Simulation summary

Crystal, Case, Theory, Remark, net Bader charge of the nickel atom in the ground state [e], q_Bader(Ni) with the core hole (hole charge included) [e]
pristine NiAl(110), "surface Ni atom (bonded to 6 Al and 4 Ni, and to Ga of the adsorbate; 0.2 Å below the adsorbate-free surface's top heavy atom; one of 2 alike) beside reacted GaEt3 (split into C4H10Ga (on Al and Ni) and C2H5 (on Al and Ni)), coverage 1.08 × 10¹⁴ cm⁻²", r²SCAN on r²SCAN+rVV10 geometries, other products may be lower, -1.74, -0.93
"NiSi(010) (clean surface, Pnma indexing, b = shortest axis)", "surface Ni atom (bonded to 4 Si, and to O of the adsorbate; 0.1 Å above the adsorbate-free surface's top heavy atom) beside intact adsorbed EtCOOH, coverage 0.89 × 10¹⁴ cm⁻²", r²SCAN on r²SCAN+rVV10 geometries, "the thin slab distorts; the surface is metastable, as it has a lower form; at best metastable, as a reacted form is lower; a bond of the surface opens", -0.29, 0.06